rhombohedral Al<sub>5</sub>P<sub>3</sub>As<sub>2</sub> (R3m, no. 160), (0001) in-plane biaxial strain of -2.4% / PET-OMat-S (machine-learned potential) / elastic strain energy 14.06 meV per atom / half-trace of the in-plane stress tensor (compression negative) -4.405 GPa
triclinic ZnSiO<sub>3</sub> (zinc metasilicate) (P-1, no. 2) / BEEF-vdW / CBM effective mass 0.43 m0
monoclinic SrN<sub>3</sub>I (P2<sub>1</sub>/m, no. 11) / r²SCAN (remark: without LO-TO splitting) / maximum zone-center phonon frequency (no LO-TO splitting) 2138 cm⁻¹
trigonal W<sub>2</sub>Ti<sub>2</sub>S<sub>7</sub>Se (P3m1, no. 156), (0001) in-plane biaxial strain of +3% / r2SCAN+D3(BJ) (remark: without LO-TO splitting) / maximum zone-center phonon frequency (no LO-TO splitting) 416 cm⁻¹
Pd3Zn (Pm-3m) / r2SCAN-L / cell volume per atom 15 Å³/atom
monoclinic In<sub>4</sub>AsP<sub>3</sub> (Cm, no. 8), in the In<sub>4</sub>SbP<sub>3</sub> lattice / GFN1-xTB (tight binding) / lowest ω<sub>opt</sub>(Γ) (< 0 if imaginary) 41.06 cm⁻¹
IrPdCuGa (F-43m), -2% biaxial strain in the (001) plane / PBEsol / near-Fermi-level density of states (DOS, window half-width ≈ 0.2 eV) 0.349 states/eV per atom / Fermi velocity averaged over the Fermi surface 5.814 10⁵ m/s / elastic strain energy 5.088 meV per atom / half-trace of the in-plane stress tensor (compression negative) -2.917 GPa
rhombohedral Ga<sub>3</sub>BP<sub>4</sub> (R3m, no. 160) / GFN1-xTB (tight binding) (remark: without LO-TO splitting) / maximum zone-center phonon frequency (no LO-TO splitting) 645 cm⁻¹